DFT results

α-cristobalite SiO2(101) with 4.9 single silanols per nm², band of the N-H stretch of NH bonded to N and Ru (one mode per cell) at the reacting site after the step O-Ru(EtCp)* + N2H4 → O-Ru(NHNH2)* + EtCpH (earlier: Ru(EtCp)(dmpd) binds at O-H and loses dmpd as Hdmpd; dmpd = 2,4-dimethylpentadienyl), 1.6 nm² cell / r2SCAN+rVV10 (remark: not checked against measurements; the product may have lower forms) / infrared intensity (per cell, field normal to the surface): 1.1 km/mol
clean (100) face of silicon with p(2×2)-ordered buckled dimers, band of the umbrella of CH3 bonded to C (mixed with the wag of CH2 bonded to C and N; 5 modes per cell) at the reacting site after the step Hf(NEtMe)4 → Hf(NEtMe)3* + NEtMe*, slab model with a cell area of 1.2 nm² / rev-vdW-DF2 (remark: not checked against measurements; the product may have lower forms) / infrared intensity (per cell, field normal to the surface): 12 km/mol